Calculations on orthorhombic CsUCuSe3 in Cmcm, #63 (biaxial ε_∥ = +0.5%, (100) plane) with SevenNet-l3i5 (machine-learned potential) yield an energy difference ΔE with respect to the unstrained lattice of 0.263 meV per atom and a mean in-plane stress σ_∥ (positive = tensile) of 0.276 GPa.
With MACE-MPA-0 (machine-learned potential), we obtain for Mn7NiN2 in P4/mmm a formation energy from the elements of -0.23 eV per atom.
Calculations on Cs3Tl2GaO6 in C2/m (+0.75% biaxial strain in the (010) plane) with DFT (PBEsol) (remark: doubtful) yield a directionally averaged hole effective mass (harmonic mean) of 1.644 m_e.
Calculations on monoclinic YNaGe2S4 in P2/m, #10 with DFT-LDA yield an effective mass of electrons of 0.57 m_e.
With HSE03, we obtain for tetragonal Fe7Pb in I4/mmm, #139 an average DOS within approximately ±0.2 eV of the Fermi level of 0.462 states/eV per atom, a spin polarization near E_F of -48.96 % and a maximum spin magnetic moment on a single atom of 2.997 μ_B.
Calculations on tetragonal Cd2B2SiO7 in P-421m, #113 with SevenNet-0 (machine-learned potential) yield a lowest Γ-point phonon frequency excluding acoustic modes (imaginary reported as negative) of 63.14 1/cm.
With OFR2, we obtain for Ru2In3Pb in Pmma (remark: doubtful: it includes the strain energy of another functional's geometry) an energy relative to the Fmmm ordering of 2.538 meV per atom.
Calculations on orthorhombic NiPd3 in Cmmm, #65 with EAM (force field) (remark: without LO-TO splitting) yield a highest Γ-point phonon frequency of 239 1/cm.
With HSE06 hybrid DFT, we obtain for tetragonal Mg2CdTe3 in I4/mmm, #139 a cell volume per atom of 26.8 Å³ per atom.
With r2SCAN meta-GGA, we obtain for monoclinic Sc3GaAl2N6 in Cm, #8 (uniaxial strain ε = -0.8% along [001]) an effective mass of electrons of 0.78 m_e.
Calculations on monoclinic C2H6Zn in P21/c, #14 (at p = 2 GPa) with mTASK (remark: doubtful) yield a directionally averaged hole effective mass (harmonic mean) of 2.180 m_e.
With r2SCAN meta-GGA, we obtain for tetragonal Bi8O8Te3S in P4/mmm, #123 a cell volume per atom of 19.8 Å³ per atom.
Calculations on tetragonal Sr2AlBiO6 in I4/m, #87 with OFR2 yield a formation energy from the elements of -2.35 eV per atom.
Calculations on C6NH6Br3 in P21/m (-3% biaxial strain in the (001) plane) with r²SCAN+D3(BJ) (remark: doubtful) yield an effective mass of electrons of 2.68 m_e.
With MACE-MPA-0+D3(BJ) (machine-learned potential), we obtain for rhombohedral ordered IrAsTe0.25S0.75 in R3, #146 a formation energy from the elements of -0.57 eV per atom.
With r2SCAN meta-GGA, we obtain for BaMo2O4 in Imma a formation energy from the elements of -2.08 eV per atom.
With r2SCAN meta-GGA, we obtain for rhombohedral YRu in R-3m, #166 an average DOS within approximately ±0.2 eV of the Fermi level of 0.708 states/eV per atom, a Fermi-surface average of v_F of 5.489 10⁵ m/s, a VRH shear modulus G of 25.27 GPa, a Hill-averaged Young's modulus of 69.96 GPa, an energy relative to the CsCl-type phase of 369.1 meV per atom and a Poisson's ratio (Voigt–Reuss–Hill average) of 0.384.
Calculations on AuZn2 in Immm with optB88-vdW (remark: doubtful: it relaxed to a cell whose proportions differ from the given one's by over 8%; without LO-TO splitting) yield a highest Γ-point phonon frequency of 211 1/cm.
With DFT-LDA, we obtain for orthorhombic K2PdH3Cl in Amm2, #38 an effective mass of electrons of 0.44 m_e.
Calculations on Cr2FeGaN in P4/mmm with DFT (PBEsol) yield an average DOS within approximately ±0.2 eV of the Fermi level of 0.824 states/eV per atom, a spin polarization near E_F of -3.12 %, a VRH shear modulus G of 129.3 GPa, a Hill-averaged Young's modulus of 330.1 GPa, a single-crystal elastic constant C11 of 504.7 GPa and a single-crystal elastic constant C12 of 116.2 GPa.
Calculations on Ba2LaTaO6 in C2/m (+0.5% uniaxial strain along [100]) with r2SCAN meta-GGA yield an energy difference ΔE with respect to the unstrained lattice of 0.162 meV per atom and a uniaxial stress (tension positive) of 0.795 GPa.
Calculations on Co4Ni in Immm with PET-OMat-S (machine-learned potential) yield a compression modulus of 170 GPa.
Calculations on hexagonal Zr2NiAsP in P63/mmc, #194 with MACE-MPA-0 (machine-learned potential) yield a formation energy from the elements of -1.17 eV per atom.
Calculations on rhombohedral ordered Hg0.5Cd0.5S0.5Te0.5 in R3m, #160 (biaxial ε_∥ = +1%, (0001) plane) with DFT (PBEsol) yield a lowest Γ-point phonon frequency excluding acoustic modes (imaginary reported as negative) of 24.41 1/cm.
Calculations on monoclinic Co2TaN3 in C2/m, #12 with TASK yield an average DOS within approximately ±0.4 eV of the Fermi level of 0.562 states/eV per atom.
Calculations on trigonal Nb3Si5C8 in P3m1, #156 with r2SCAN meta-GGA yield a cell volume per atom of 11.8 Å³ per atom.
With HSE06 hybrid DFT, we obtain for cubic K3AlF6 in Fm-3m, #225 (+2% (001) biaxial strain, out-of-plane dimension fixed) a calculated E_g^dir of 8.309 eV, an energy difference ΔE with respect to the unstrained lattice of 3.318 meV per atom and a mean in-plane stress σ_∥ (positive = tensile) of 1.924 GPa.
Calculations on Eu2SiN2O2 in P-3m1 (at 2 GPa) with SevenNet-l3i5 (machine-learned potential) yield a cell volume per atom of 16.8 Å³ per atom.
With DFT-LDA, we obtain for Cs4Ca2Cl4IBr3 in Amm2 (+0.5% uniaxial strain along [010]) an effective mass of electrons of 0.35 m_e.
With DFT (PBEsol), we obtain for orthorhombic Sc2GaSb in Cmcm, #63 a compression modulus of 73 GPa.
With r2SCAN meta-GGA, we obtain for YMgAsO in P4/nmm an effective mass of electrons of 1.04 m_e.
With r2SCAN meta-GGA, we obtain for trigonal GeSi5 in P-3m1, #164 (uniaxial strain ε = +1% along [0001]) (remark: without LO-TO splitting) a highest Γ-point phonon frequency of 508 1/cm.